Crystal, Symmetry, Case, Theory, Remark, Result
β-diindium trisulfide, -, "Mg_In defect, 8e position (0, 0.25, 0.2), grown under conditions most conducive to this defect", r2SCAN with HSE06 band edges, -, defect formation energy E^f for a mid-gap Fermi level 0.62 eV
Zr3Cr2Ga6, Pmmn, "(001) surface, ending in 2 Ga over 2 Zr, 2 Ga and Zr", r2SCAN, -, local magnetic moment of the topmost Cr atoms 3.15 μB
hexagonal boron nitride, -, "migration of the Hf interstitial, +2 charge state, unpaired electrons: 2", HSE06, -, migration barrier in the (0 0 1) plane 0.97 eV
heidornite (Na2Ca3B5O8(SO4)2(OH)2Cl), -, V_Na defect, r2SCAN with HSE06 band edges, further charges may be stable, no. of unpaired electrons for defect charge 0 1; no. of unpaired electrons for defect charge -1 0.00
ZrSnS3, Pnma, "Nb on Zr's site, in the growth that favours it most", r2SCAN+rVV10 with HSE06 band edges, -, defect formation energy E^f for a mid-gap Fermi level 0.77 eV
Ga0.75Fe1.25O3, "R-3c, #167", disordered solid solution, r2SCAN+U, -, E_form -1.85 eV/atom
ZnGeN2, P21/c, "(210) surface, ending in N over GeN (out of ZnGeN2), Zn (out of ZnGe), Ge (out of ZnGe), ZnN (out of ZnGeN2) and N, from the bulk band edges", HSE06, -, E_vac − E_VBM 7.53 eV
tetragonal Pd8Ge, "I4/mmm, #139", "(100) surface plane, outermost layer a half layer of Pd2Ge, subsurface 3 Pd", r2SCAN, -, mean tensile surface stress (τ11 + τ22)/2 2.2 N/m
trigonal Sr3Te2Se, "P-3m1, #164", "(10-11) surface plane, outermost layer a half layer of Se, subsurface Sr, from the bulk band edges", r2SCAN+rVV10, -, E_vac − E_VBM 4.93 eV
monoclinic In7Cr9S24, "Cm, #8", "(010) surface plane, outermost layer In, subsurface 2 S, InCr2S4, 2 S, Cr and CrS, from the bulk band edges", HSE06, -, CBM depth below vacuum 4.64 eV
CuGa2AsS2, I-4m2, "Mg on Ga's site, in the growth that favours it most", r2SCAN with HSE06 band edges, -, "defect formation energy ΔHD,q (q = 0, EF = EV) 1.30 eV; defect formation energy ΔHD,q (q = -1, EF = EV) 1.38 eV"
trigonal MgInGaF6, "P312, #149", "(11-20) surface plane, outermost layer F, subsurface F and F", r2SCAN, -, outward relaxation of surface F atoms relative to the slab center 0.00 Å